Computed values

## KTmZrSe4 [P2/c]
DFT-r2SCAN results
ε∞ (r2SCAN): 5.95

## SrCeGd11Cu3O24 [P1, No. 1]
DFT-r2SCAN results
cell volume per atom: 13.9 Å³ per atom

## Ti11Ta7Sn9C12 [Cm]
DFT-r2SCAN results
bulk modulus B0: 158 GPa

## Zn2FeAl3O8 [R-3m, No. 166]
r²SCAN+U results
elongation of the equilibrium crystal shape: 1.01
ECS flatness: 1
⟨γ⟩_Wulff: 1.50 J m-2
ΔEf (5 nm particle): -2.522 eV atom⁻¹

## AgAu2TaTe4 [Pma2, No. 28], hydrogen at an interstitial site (H_i)
r²SCAN+rVV10, against HSE06's band edges results
ionization energy of the deepest defect level, measured from the nearer band edge: 0.29 eV
donor ionisation energy (EC − ED): 1.44 eV
acceptor ionization energy ΔEA from the valence band edge: 0.29 eV
ΔE_form(H_i, q = +1) at the VBM: 1.41 eV

## BaPbHf2O6 [Fm-3m, No. 225]
DFT-r2SCAN results
elastic shear modulus: 103 GPa
E: 260 GPa

## SrCd2As2 [P63/mmc]
r²SCAN+rVV10 results
bulk modulus B0: 54 GPa

## CaFe2Al8Si2 [Cmcm, No. 63], neutral vacancy on the iron sublattice (V_Fe), iron-rich environment
DFT-r2SCAN results
energy of formation: 2.51 eV